- amorphous In2O3, O atom (bonded to 3 In; to 4 In without the defect; 1.82 Å from the defect) at interstitial H (charge -1; as a hydroxyl; nearest metals In at 2.6 Å, In at 2.7 Å, In at 2.8 Å, In at 2.9 Å and In at 3.0 Å): LAK on r2SCAN geometries (remark: such values missed their lab check; a learned potential made the glass; metals trap two of the electrons, and in HSE06 such forms are almost never as stable as charge +1; includes a lasting rearrangement of the glass) C_Q (e²qQ/h) of ¹⁷O -2.24 MHz
- amorphous In-Zn oxide (In:Zn = 1:5), O atom (neighbours In at 2.10 Å (which has 5 O), Zn at 2.12 Å (4 O), In at 2.15 Å (6 O), In at 2.18 Å (5 O); 2.73 Å from the defect) at interstitial H (charge -1; as H on metal; nearest metals Zn at 1.7 Å, Zn at 1.9 Å, In at 2.5 Å, Zn at 2.6 Å and Zn at 2.7 Å): r2SCAN meta-GGA (remark: such values missed their lab check; a learned potential made the glass; usually not the lowest form at this charge) C_Q (e²qQ/h) of ¹⁷O 1.90 MHz, quadrupolar asymmetry parameter η$_Q$ 0.04
- amorphous phase of In-Ga-Zn-O with 1:1:2 cation stoichiometry, O atom (bonded to 2 Ga and 1 Zn; 3.75 Å from the defect) at an O vacancy holding one H (charge -1; as H on metal; the missing O was bonded to 2 Ga and 1 Zn; nearest metals Ga at 1.6 Å, Zn at 2.0 Å, In at 3.0 Å, Zn at 3.2 Å and Zn at 3.4 Å): r2SCAN meta-GGA (remark: such values missed their lab check; a learned potential made the glass; it may ionize in a larger cell; metals trap two of the electrons, and in HSE06 such forms are almost never as stable as charge +1; includes a lasting rearrangement of the glass; the sign means little, as η is near 1) C_Q (e²qQ/h) of ¹⁷O 5.25 MHz, quadrupolar asymmetry parameter η$_Q$ 0.92
- amorphous-phase InGaZnO$_4$, O atom (bonded to 3 In and 1 Ga; 3.07 Å from the defect) at interstitial H (charge -1; as H on metal; nearest metals In at 1.8 Å, In at 1.8 Å, Ga at 2.7 Å, Ga at 3.1 Å and In at 3.2 Å): HSE06 on r2SCAN geometries (remark: such values missed their lab check; a learned potential made the glass; usually not the lowest form at this charge) C_Q (e²qQ/h) of ¹⁷O 1.81 MHz
- amorphous-phase Ga$_2$O$_3$, O atom (bonded to 3 Ga at 1.84 to 2.25 Å), defect-free, quenched sample 4: r2SCAN with semicore states (remark: such values missed their lab check; a learned potential made the glass) C_Q (e²qQ/h) of ¹⁷O 6.07 MHz
- amorphous phase of In-Ga-Zn-O with 4:2:3 cation stoichiometry, O atom (bonded to 2 In and 1 Ga; 3.65 Å from the defect) at interstitial H (charge -1; as a hydroxyl; nearest metals Ga at 2.2 Å, Zn at 2.2 Å, Ga at 2.5 Å, Zn at 2.6 Å and In at 3.1 Å): LAK on r2SCAN geometries (remark: such values missed their lab check; a learned potential made the glass; metals trap two of the electrons, and in HSE06 such forms are almost never as stable as charge +1; includes a lasting rearrangement of the glass) C_Q (e²qQ/h) of ¹⁷O 3.31 MHz
- amorphous In-Ga-Zn oxide (In:Ga:Zn = 4:1:1), O atom (bonded to 2 In, 1 Ga and 1 Zn at 1.93 to 2.26 Å), defect-free, quenched sample 3: r2SCAN with semicore states (remark: such values missed their lab check; a learned potential made the glass) C_Q (e²qQ/h) of ¹⁷O 3.04 MHz
- amorphous phase of In-Ga-Zn-O with 3:1:2 cation stoichiometry, O atom (bonded to 1 In and 3 Zn; 3.69 Å from the defect) at an O vacancy (charge +2; the missing O was bonded to 2 In and 1 Ga; nearest metals Ga at 2.4 Å, In at 2.6 Å, Ga at 3.2 Å, In at 3.3 Å and Zn at 3.4 Å): r2SCAN meta-GGA (remark: such values missed their lab check; a learned potential made the glass) C_Q (e²qQ/h) of ¹⁷O 3.13 MHz, quadrupolar asymmetry parameter η$_Q$ 0.20
- amorphous phase of In-Ga-Zn-O with 5:1:6 cation stoichiometry, O atom (bonded to 2 In and 2 Zn; 3.16 Å from the defect) at an O vacancy holding one H (charge +1; as H on metal; the missing O was bonded to 1 In and 3 Zn; nearest metals Zn at 1.8 Å, In at 2.1 Å, Zn at 2.4 Å, Zn at 2.4 Å and In at 3.6 Å): r2SCAN meta-GGA (remark: such values missed their lab check; a learned potential made the glass) C_Q (e²qQ/h) of ¹⁷O 2.11 MHz, quadrupolar asymmetry parameter η$_Q$ 0.28
- amorphous phase of In-Ga-Zn-O with 1:2:1 cation stoichiometry, O atom (bonded to 2 In and 1 Ga; 3.60 Å from the defect) at interstitial H (charge -1; as a hydroxyl; nearest metals In at 2.6 Å, Ga at 2.6 Å, In at 2.6 Å, Ga at 2.9 Å and Ga at 3.3 Å): r2SCAN meta-GGA (remark: such values missed their lab check; a learned potential made the glass; metals trap two of the electrons, and in HSE06 such forms are almost never as stable as charge +1; includes a lasting rearrangement of the glass) C_Q (e²qQ/h) of ¹⁷O 5.53 MHz, quadrupolar asymmetry parameter η$_Q$ 0.71
- indium gallium oxide (amorphous, 1 In per 1 Ga), O atom (bonded to 3 In and 1 Ga; 3.01 Å from the defect) at an O vacancy (charge 0; the missing O was bonded to 1 In and 3 Ga; nearest metals In at 1.5 Å, Ga at 1.6 Å, Ga at 2.7 Å, Ga at 2.7 Å and Ga at 3.1 Å): r2SCAN meta-GGA (remark: such values missed their lab check; a learned potential made the glass; includes a lasting rearrangement of the glass) C_Q (e²qQ/h) of ¹⁷O 4.23 MHz, quadrupolar asymmetry parameter η$_Q$ 0.03
- amorphous phase of In-Ga-Zn-O with 1:1:4 cation stoichiometry, O atom (bonded to 3 In and 1 Zn at 1.99 to 2.41 Å), defect-free, quenched sample 1: r2SCAN meta-GGA (remark: such values missed their lab check; a learned potential made the glass) C_Q (e²qQ/h) of ¹⁷O -2.28 MHz, quadrupolar asymmetry parameter η$_Q$ 0.87
- amorphous In-Ga-Zn oxide (In:Ga:Zn = 3:1:1), O atom (bonded to 3 In and 1 Zn; 2.66 Å from the defect) at an O vacancy holding one H (charge -1; as H on metal; the missing O was bonded to 2 In and 2 Zn; nearest metals Ga at 1.6 Å, In at 1.6 Å, Zn at 2.1 Å, Ga at 3.2 Å and Zn at 3.4 Å): HSE06 on r2SCAN geometries (remark: such values missed their lab check; a learned potential made the glass; it may ionize in a larger cell; metals trap two of the electrons, and in HSE06 such forms are almost never as stable as charge +1) C_Q (e²qQ/h) of ¹⁷O 3.34 MHz
- amorphous phase of In-Ga-Zn-O with 2:1:1 cation stoichiometry, O atom (bonded to 1 In, 1 Ga and 1 Zn; 3.82 Å from the defect) at interstitial H (charge -1; as a hydroxyl; nearest metals In at 2.6 Å, In at 2.6 Å, Ga at 2.6 Å, In at 3.0 Å and In at 3.1 Å): r2SCAN meta-GGA (remark: such values missed their lab check; a learned potential made the glass; it may ionize in a larger cell; metals trap two of the electrons, and in HSE06 such forms are almost never as stable as charge +1; includes a lasting rearrangement of the glass) C_Q (e²qQ/h) of ¹⁷O 5.46 MHz, quadrupolar asymmetry parameter η$_Q$ 0.52
- indium zinc oxide (amorphous, 1 In per 3 Zn), O atom (bonded to 1 In and 3 Zn; 2.48 Å from the defect) at an O vacancy holding one H (charge -1; as H on metal; the missing O was bonded to 1 In and 3 Zn; nearest metals Zn at 1.9 Å, Zn at 2.0 Å, Zn at 2.1 Å, In at 2.1 Å and Zn at 3.0 Å): LAK on r2SCAN geometries (remark: such values missed their lab check; a learned potential made the glass; it may ionize in a larger cell; metals trap two of the electrons, and in HSE06 such forms are almost never as stable as charge +1) C_Q (e²qQ/h) of ¹⁷O 2.14 MHz
- indium gallium oxide (amorphous, 1 In per 2 Ga), O atom (bonded to 1 In and 2 Ga at 1.83 to 2.15 Å), defect-free, quenched sample 2: LAK on r2SCAN geometries (remark: such values missed their lab check; a learned potential made the glass) C_Q (e²qQ/h) of ¹⁷O 5.89 MHz
- amorphous In-Ga-Zn oxide (In:Ga:Zn = 1:3:2), O atom (bonded to 2 Ga at 1.83 to 1.84 Å), defect-free, quenched sample 3: r2SCAN with semicore states (remark: such values missed their lab check; a learned potential made the glass) C_Q (e²qQ/h) of ¹⁷O 4.43 MHz
- amorphous In-Ga-Zn oxide (In:Ga:Zn = 1:3:6), O atom (bonded to 4 Zn; 3.04 Å from the defect) at an O vacancy (charge 0; the missing O was bonded to 1 In, 2 Ga and 1 Zn; nearest metals Ga at 1.6 Å, Ga at 1.7 Å, Zn at 1.8 Å, In at 2.8 Å and Ga at 3.2 Å): HSE06 on r2SCAN geometries (remark: such values missed their lab check; a learned potential made the glass) C_Q (e²qQ/h) of ¹⁷O -1.29 MHz
- gallium zinc oxide (amorphous, 1 Ga per 5 Zn), O atom (bonded to 4 Zn; 3.16 Å from the defect) at interstitial H (charge +1; as a hydroxyl; nearest metals Zn at 2.3 Å, Zn at 2.4 Å, Zn at 2.5 Å, Zn at 2.7 Å and Zn at 2.7 Å): r2SCAN meta-GGA (remark: such values missed their lab check; a learned potential made the glass; includes a lasting rearrangement of the glass) C_Q (e²qQ/h) of ¹⁷O 2.22 MHz, quadrupolar asymmetry parameter η$_Q$ 0.17